DFT results

Within a mean-field microkinetic model on rev-vdW-DF2 (worse than guessing on published processes), thermal ALD of Ru on Ru(0001) from Ru(C6H6)(tmm), then N2O (doses: 10 Pa for 2 s then 100 Pa for 10 s, with 5 s purges, tmm: trimethylenemethane) (remark: this model missed its lab check; the model has no sink for the precursor's carbon, so any that stays limits growth; no growth of Ru, with solid C favoured; that may be false, as this functional puts deposition too far uphill) is found to have a net per-cycle Ru growth at 100 °C of 0.00 atoms/nm² and a net per-cycle Ru growth at 200 °C of 0.00 atoms/nm².